DFT results

According to r2SCAN-L, Ti4CN3 (P-3m1) has a formation energy per atom of -1.52 eV atom⁻¹.
At the GGA-PBEsol level, MgCd3SeTe3 (Amm2) shows an electron effective mass of 0.07 mₑ.
At the PBEsol+DMFT level, YTi2N3 (P-3m1) shows a largest long-lived d-shell local moment in the paramagnetic state of 0.071 Bohr magnetons, a max. instantaneous d moment of 1.395 Bohr magnetons and an effective mass enhancement of 1.160.
According to LDA, VInBiF6 (P3) has an electron effective mass of 0.96 mₑ.
According to WC, TiTa2 (I4/mmm) (on the lattice of TiV2) has a D(E) averaged from about 0.2 eV below to about 0.2 eV above EF of 1.532 states/eV per atom and an average vF of 4.133 10⁵ m/s.
According to PET-OMat-S (machine-learned potential), NbP2 (C2/m) (+3.6% uniaxial strain along [010]) has a cell volume per atom of 16.6 Å³ per atom.
At the AM05 level, PdGa (Pm-3m) shows a D(E) averaged from about 0.2 eV below to about 0.2 eV above EF of 0.329 states/eV per atom and an average vF of 8.892 10⁵ m/s.
According to BEEF-vdW, Pt5Au (P4/mmm) (+2.4% biaxial strain in the (001) plane) (remark: doubtful) has a total energy per atom referenced to zero strain of 6.504 meV per atom.
According to HSE06+D3(BJ), Sb4O2S2TeSe (Cm) has a calculated bandgap energy of 0.97 eV.
At the HISS level, W2V2SSe7 (P3m1) shows a calculated bandgap energy of 0.00 eV.
According to HSE, IrPt (P4/nmm) (on the lattice of FePt) (remark: doubtful: it relaxed to a cell whose proportions differ from the given one's by over 8%) has a calculated bandgap energy of 0.00 eV.
According to r2SCAN+rVV10, trigonal Se (+0.75% uniaxial strain along [1-100]) (remark: doubtful: it relaxed to a cell whose proportions differ from the given one's by over 8%) has a calculated bandgap energy of 1.07 eV. In experiments on unstrained Se (P3121), the band gap is 1.74 eV.